Simulation summary

* gaseous BeBr2, name: beryllium dibromide: G0W0@ωB97X-D3(BJ)//ωB97X-D3(BJ) binding energy of occupied level 1 counted down from the HOMO, degenerate levels counted once 11.3 eV
* SiBr$_{4}$ on clean monoclinic HfO$_{2}$($\bar{1}$11), not dissociated, surface concentration 0.76E14 cm-2: HSE06-D3//r²SCAN+rVV10 (remark: not checked against measurements; at best metastable, as a reacted form is lower in r2SCAN+rVV10; a bond of the surface opens) E$_{ads}$ (negative for stable adsorption) -1.71 eV
* otherwise H-covered Si(001)-2×1, band of the bend of GeH bonded to Ge and two Si (2 modes per cell) at the reacting site before the step Br* + H* → HBr(g) (at the two atoms of one dimer (Ge-Br and Ge-H)), 2.4 nm² cell: DFT-PBEsol (remark: not checked against measurements; rough, from few k-points) infrared intensity per cell, sum of the two in-plane polarizations 610 km/mol
* the gas-phase insertion Sn(CH3)4 + SiF2 → Sn(SiF2CH3)(CH3)3: ωB97X-D3(BJ) length of the reacting Sn–C bond in the first reactant 2.14 Å, Mayer's bond order for the reacting tin-carbon bond in the first-listed reactant 1.02, Sn partial charge in the first reactant (Hirshfeld scheme) 0.52 e
* RuSi (ruthenium monosilicide) (space group Pm$\bar{3}$m, no. 221), one Br atom captured by the Ru monovacancy, 8 Si and 4 Ru around the Br atom, energy to form the vacancy counted, Br$_{2}$ gas as the Br source, removed Ru placed in a pure Ru reservoir: DFT-r2SCAN (remark: not checked against measurements) dissolution energy neglecting zero-point vibrations 7.93 eV, dissolution energy including zero-point vibrational energy 7.95 eV
* reactant complex of the gas-phase oxidative addition RhCp(CO) + H2S → RhHCp(SH)(CO), multiplicity = 1: r²SCAN-D4//ωB97X-D3(BJ) (remark: not checked against measurements) relative enthalpy at 298 K (vs. separated reactants) -143.3 kJ mol⁻¹
* a-InGaZnO (In:Ga:Zn = 2:1:3), 90 O atoms, non-defective cell, melt-quench realization 6: DFT-r2SCAN (remark: not checked against measurements; a learned potential made the glass) initial-state O 1s XPS shift (std. dev. over atoms) 0.38 eV, lowest O 1s core-electron binding energy (CEBE) shift from the site average in the initial-state picture -0.75 eV, maximum initial-state O 1s binding-energy shift relative to the mean over these atoms 0.96 eV
* reaction Ni(CH$_{2}$CHCH$_{2}$)$_{2}$* → Ni(CH$_{2}$CHCH$_{2}$)(CH$_{2}$CHCH)* + H* on Si-terminated NiSi$_{2}$(111) precovered with 7.8 H per nm², 1.15 nm² surface supercell: harmonic transition-state theory on rev-vdW-DF2 (remark: this method missed its lab check on clean surfaces' barriers; the barrier may be too high, as the path starts above the reactants' lowest state; the layer rearranges into a higher form than its reference, and a lower one may exist; may be too fast, as any rise to the separated fragments isn't counted) common logarithm of the reaction probability per surface collision from the gas phase at 300 °C, layer blocking not included -6.0
* a-GaZnO (Ga:Zn = 1:1), Zn atom (bonded to 6 O at 1.92 to 2.48 Å), non-defective cell, melt-quench realization 5: r²SCAN with semicore states (remark: such values missed their lab check; a learned potential made the glass) ⁶⁷Zn quadrupole coupling constant (C_Q) -28.5 MHz
* SiH(NMe2)3 adsorbed on hydroxylated rutile SnO2(110), with 4.7 terminal OH and 4.7 bridging OH per nm², not dissociated, surface concentration 0.78E14 cm-2: r²SCAN+rVV10 (remark: at best metastable, as a reacted form is lower in r2SCAN+rVV10) deformation energy of the substrate 0.21 eV, adsorbate contribution to the deformation energy 0.22 eV, interaction energy between the deformed adsorbate and the deformed surface -1.23 eV, change in nonlocal dispersion energy on adsorption -0.57 eV
* amorphous SiO2 with 4.1 OH per nm², band of the bend of CH bonded to two C and Hf (mixed with the C-C stretch of CH bonded to two C and Hf; the 4th highest in wavenumber of 6 such; 2 modes per cell) at the reacting site after the step O-H* + (O)2Hf(C5H5)(NMe2)* → (O)3Hf(C5H5)* + HNMe2 (earlier: HfCp(NMe2)3 binds at O-H and loses NMe2 as HNMe2, then the grafted group loses NMe2 as HNMe2 to another O-H), 1.5 nm² cell: r²SCAN+rVV10 (remark: such values missed their lab check in r2SCAN+rVV10; one small patch, and a learned potential made the glass; the product may have lower forms) harmonic frequency ω of the band's lowest-frequency mode 1031 cm-1, maximum harmonic wavenumber among the band's modes 1037 cm-1
* Al-site-doped AlP (F-43m) with 7.6×10²⁰ C atoms per cm³ (3.12% of that sublattice), neutral dopants in a periodic supercell, undoped r2SCAN lattice parameters: DFT-r2SCAN (remark: not checked against measurements) mean normal strain (ε$_{xx}$ + ε$_{yy}$ + ε$_{zz}$)/3 on freeing the cell -0.581 %, ratio of linear lattice strain to dopant concentration, ε/N -7.64 Å^3, theoretical band gap change due to dopant-induced lattice strain alone -0.031 eV